Calculated properties

With revPBE, we obtain for a neutral Zr vacancy in anatase-type zirconia (cell size N_atoms = 30) a total spin magnetic moment of the cell of 4 Bohr magnetons and a largest atomic spin magnetic moment of 0.626 Bohr magnetons.

With DFT-PBE, we obtain for an Al substitutional on Si (site 6 of 6) in TiSi6C7 (R3m) (with 5.56% aluminum) (remark: doubtful) a total spin magnetic moment of the cell of 0.150 Bohr magnetons and a largest atomic spin magnetic moment of 0.018 Bohr magnetons.

Calculations on an I substitutional on Se in antifluorite lithium selenide (1 in every 16 substituted) with MS2 (remark: doubtful) yield a total spin magnetic moment of the cell of 0.110 Bohr magnetons and a largest atomic spin magnetic moment of 0.001 Bohr magnetons.

Calculations on C substituting for N in a sheet of BN (1 in 16) with DFT-PBE yield a total spin magnetic moment of the cell of 1 Bohr magnetons and a largest atomic spin magnetic moment of 0.284 Bohr magnetons.

With DFT-PBE, we obtain for a B substitutional on C (site 2 of 6) in HfSi5C6 (Pm) (1 in every 12 substituted) (remark: doubtful) a total spin magnetic moment of the cell of 0.291 Bohr magnetons and a largest atomic spin magnetic moment of 0.051 Bohr magnetons.

Calculations on a neutral O vacancy in Ba2OS (R-3m) (cell size N_atoms = 28) with optB88-vdW (remark: doubtful: a missing or small moment may come from starting with too little spin, or none) yield a total spin magnetic moment of the cell of 0.000 Bohr magnetons and a largest atomic spin magnetic moment of 0.000 Bohr magnetons.

Calculations on a Pb substitutional on Al (site 2 of 2) in defect chalcopyrite CdAl2Te4 (1 in every 10 substituted) with DFT-HSE06 (remark: doubtful) yield a total spin magnetic moment of the cell of 1 Bohr magnetons.

With DFT-PBEsol, we obtain for a neutral N vacancy (site 2 of 8) in ordered ZnSi0.75Ge0.25N2 (P1) (cell size N_atoms = 32) a total spin magnetic moment of the cell of 0.999 Bohr magnetons and a largest atomic spin magnetic moment of 0.151 Bohr magnetons.